First-principles data

An O atom (bonded to 3 Ga at 1.85 to 1.92 Å) (the higher in coupling of 2 such) in amorphous form of Ga₂O₃ (defect-free, quenched sample 2) was studied in r2SCAN (remark: such values missed their lab check; a learned potential made the glass), where its ¹⁷O C_Q equals 7.02 MHz and its electric-field-gradient (EFG) asymmetry η equals 0.31.

Within LAK on r2SCAN geometries, an O atom (neighbours In at 2.07 Å (which has 5 O), In at 2.23 Å (5 O), In at 2.23 Å (5 O), In at 2.45 Å (6 O); 2.59 Å from the defect) at interstitial H (charge -1; as H on metal; nearest metals In at 1.8 Å, In at 1.9 Å, In at 2.8 Å, In at 2.9 Å and In at 3.5 Å) in amorphous form of In₂O₃ (remark: such values missed their lab check; a learned potential made the glass; usually not the lowest form at this charge) is found to have a ¹⁷O C_Q of 1.79 MHz and an electric-field-gradient (EFG) asymmetry η of 0.81.

Within LAK on r2SCAN geometries, an O atom (bonded to 1 In and 2 Ga; 3.73 Å from the defect) at an O vacancy (charge 0; the missing O was bonded to 1 In and 2 Zn; nearest metals Zn at 1.6 Å, In at 1.8 Å, Zn at 2.1 Å, Zn at 3.8 Å and In at 4.0 Å) in amorphous InGaZnO4 of low density (5.24 g/cm³) (remark: such values missed their lab check; a learned potential made the glass) is found to have a ¹⁷O C_Q of 5.57 MHz.

An O atom (of a hydroxyl; neighbours Ga at 1.83 Å (which has 4 O), Zn at 2.00 Å (4 O); H at 1.035 Å; 1.04 Å from the defect) at interstitial H (charge +1; as a hydroxyl; nearest metals Ga at 2.3 Å, Zn at 2.3 Å, Ga at 2.4 Å, Ga at 2.6 Å and Zn at 2.8 Å) in Ga-Zn-O in the amorphous phase (Ga:Zn at. ratio 1:1) was studied in HSE06 on r2SCAN geometries (remark: such values missed their lab check; a learned potential made the glass), where its ¹⁷O C_Q equals 4.31 MHz and its electric-field-gradient (EFG) asymmetry η equals 0.65.

An O atom (bonded to 2 In and 1 Zn; 1.61 Å from the defect) at an O vacancy holding two H (charge +2; as one H on metal and a hydroxyl; the missing O was bonded to 2 In and 2 Zn; nearest metals In at 2.2 Å, In at 2.6 Å, Zn at 2.7 Å, Zn at 3.0 Å and In at 3.8 Å) in amorphous In-Ga-Zn oxide (In:Ga:Zn = 2:1:2) was studied in HSE06 on r2SCAN geometries (remark: such values missed their lab check; a learned potential made the glass; the structure isn't a minimum in HSE06), where its ¹⁷O C_Q equals 4.37 MHz.

An O atom (bonded to 1 In, 1 Ga and 2 Zn at 1.84 to 2.49 Å) in a-InGaZnO (In:Ga:Zn = 4:2:3) (defect-free, quenched sample 1) was studied in LAK on r2SCAN geometries (remark: such values missed their lab check; a learned potential made the glass; the sign means little, as η is near 1), where its ¹⁷O C_Q equals 2.59 MHz.

An O atom (bonded to 2 In and 2 Zn; 2.82 Å from the defect) at an O vacancy (charge +2; the missing O was bonded to 2 In and 2 Zn; nearest metals Zn at 1.8 Å, Zn at 2.4 Å, In at 2.6 Å, Zn at 2.6 Å and In at 2.7 Å) in In-Zn-O in the amorphous phase (In:Zn at. ratio 1:3) was studied in r2SCAN (remark: such values missed their lab check; a learned potential made the glass), where its ¹⁷O C_Q equals 5.05 MHz and its electric-field-gradient (EFG) asymmetry η equals 0.16.

Within LAK on r2SCAN geometries, an O atom (bonded to 3 In and 1 Zn; 3.10 Å from the defect) at interstitial H (charge -1; as H on metal; nearest metals In at 1.8 Å, Ga at 2.4 Å, In at 2.6 Å, In at 3.2 Å and Zn at 3.4 Å) in a-InGaZnO (In:Ga:Zn = 2:1:1) (remark: such values missed their lab check; a learned potential made the glass; usually not the lowest form at this charge; includes a lasting rearrangement of the glass) is found to have a ¹⁷O C_Q of 2.72 MHz.

An O atom (bonded to 3 In and 1 Zn; 2.99 Å from the defect) at an O vacancy holding one H (charge +1; as H on metal; the missing O was bonded to 2 In and 1 Zn; nearest metals In at 2.0 Å, Zn at 2.1 Å, In at 2.2 Å, In at 3.1 Å and Zn at 3.7 Å) in In-Zn-O in the amorphous phase (In:Zn at. ratio 1:1) was studied in LAK on r2SCAN geometries (remark: such values missed their lab check; a learned potential made the glass), where its ¹⁷O C_Q equals 1.80 MHz.

An O atom (bonded to 1 In and 2 Ga at 1.83 to 2.06 Å) in a-InGaZnO (In:Ga:Zn = 1:2:1) (defect-free, quenched sample 1) was studied in HSE06 on r2SCAN geometries (remark: such values missed their lab check; a learned potential made the glass), where its ¹⁷O C_Q equals 5.95 MHz.

Within HSE06 on r2SCAN geometries, an O atom (bonded to 2 In and 2 Zn at 1.93 to 2.29 Å) in amorphous In-Ga-Zn oxide (In:Ga:Zn = 3:1:2) (defect-free, quenched sample 3) (remark: such values missed their lab check; a learned potential made the glass) is found to have a ¹⁷O C_Q of -1.88 MHz.

Within HSE06 on r2SCAN geometries, an O atom (bonded to 1 In, 1 Ga and 1 Zn at 1.83 to 2.11 Å) in amorphous In-Ga-Zn oxide (In:Ga:Zn = 2:2:1) (defect-free, quenched sample 8) (remark: such values missed their lab check; a learned potential made the glass) is found to have a ¹⁷O C_Q of 3.37 MHz.

Within HSE06 on r2SCAN geometries, an O atom (bonded to 2 Ga and 1 Zn; 1.95 Å from the defect) at interstitial H (charge -1; as a hydroxyl; nearest metals Zn at 2.5 Å, Zn at 2.7 Å, Zn at 2.8 Å, Ga at 2.9 Å and Ga at 3.0 Å) in Ga-Zn-O in the amorphous phase (Ga:Zn at. ratio 1:2) (remark: such values missed their lab check; a learned potential made the glass; it may ionize in a larger cell; metals trap two of the electrons, and in HSE06 such forms are almost never as stable as charge +1) is found to have a ¹⁷O C_Q of 3.74 MHz.

An O atom (bonded to 4 Zn at 1.91 to 1.95 Å) in amorphous In-Zn oxide (In:Zn = 1:5) (defect-free, quenched sample 1) was studied in HSE06 on r2SCAN geometries (remark: such values missed their lab check; a learned potential made the glass), where its ¹⁷O C_Q equals 0.78 MHz.

Within LAK on r2SCAN geometries, an O atom (bonded to 3 In and 1 Ga; 3.05 Å from the defect) at an O vacancy holding one H (charge +1; as H on metal; the missing O was bonded to 2 In and 1 Ga; nearest metals In at 1.9 Å, In at 2.1 Å, Ga at 2.6 Å, Ga at 3.1 Å and Ga at 3.3 Å) in In-Ga-O in the amorphous phase (In:Ga at. ratio 2:1) (remark: such values missed their lab check; a learned potential made the glass) is found to have a ¹⁷O C_Q of -2.19 MHz.

An O atom (bonded to 2 In and 2 Zn; 2.67 Å from the defect) at an O vacancy holding one H (charge -1; as H on metal; the missing O was bonded to 1 In and 2 Zn; nearest metals Zn at 1.8 Å, Zn at 2.0 Å, In at 2.2 Å, In at 3.2 Å and Zn at 3.3 Å) in In-Zn-O in the amorphous phase (In:Zn at. ratio 1:2) was studied in HSE06 on r2SCAN geometries (remark: such values missed their lab check; a learned potential made the glass; it may ionize in a larger cell; metals trap two of the electrons, and in HSE06 such forms are almost never as stable as charge +1), where its ¹⁷O C_Q equals 2.15 MHz.